H-terminated Si(100)-(2×1), one H per dimer atom, after substituting Br for 6.8 H per nm², 1.18 nm² cell by rev-vdW-DF2//r2SCAN+rVV10 (remark: r2SCAN+rVV10 missed its lab check on level shifts) → ΔE_vac vs. the unmodified surface (referenced to the potential deep in the slab) 0.76 eV
OH-covered m-HfO2(001) with 7.6 nm⁻² bridge-bonded OH, after one-for-one Cl-for-OH exchange of 7.6 OH nm⁻², 1.05 nm² cell by r2SCAN+rVV10 → ΔE_vac vs. the unmodified surface (referenced to the potential deep in the slab) 0.90 eV